r²SCAN gives Sb-doped Σ7 (21-30)[0001] symmetric tilt grain boundary of hcp Ru (substituting for Ru 0.6 Å from the boundary plane, one solute atom per 0.61 nm²) (remark: this method missed its lab check) an E<sub>seg</sub> relative to a substitutional site in bulk Ru (negative if bound) of -0.77 eV. PBEsol gives F at the Ru/TiN coincidence phase boundary, (0001) plane of Ru against the N-terminated (111) plane of TiN (one solute atom per 1.01 nm², matched at 16:13 surface cells, rotated by 13.9°, TiN strained by 0.3% and 0.3%) (remark: not checked against measurements; an idealized interface, with no sites tried inside the TiN) a solute segregation energy to the lowest-energy site from a substitutional site in bulk Ru (negative if bound) of -2.30 eV.